Computed values

crystal, case, theory, remark, s-orbital spin population in the atom's PAW sphere [electrons], p-electron spin moment of the atom within its PAW sphere [electrons]
amorphous form of InGaZnO4, "O atom (neighbours Ga at 1.81 Å (which has 3 O), Zn at 2.06 Å (4 O), In at 2.19 Å (5 O); 2.81 Å from the defect) at an O vacancy (charge +1; the missing O was bonded to 1 In, 1 Ga and 2 Zn; nearest metals Ga at 1.8 Å, Zn at 2.1 Å, Zn at 2.1 Å, In at 2.7 Å and In at 3.2 Å)", LAK on r2SCAN geometries, a learned potential made the glass; this form is never the stable one in HSE06, 0.006, 0.085